Computed values

formula	symmetry	theory	shear modulus (Hill average) [GPa]	Young's modulus (Hill average) [GPa]	Poisson's ratio (Hill average)	Vickers hardness (empirical estimate) [GPa]	longitudinal speed of sound in a polycrystal [km/s]	transverse speed of sound in a polycrystal [km/s]
ordered InP0.5As0.5	#6	PET-OMat-S (machine-learned potential)	28.41	72.22	0.271	4.290	4.266	2.391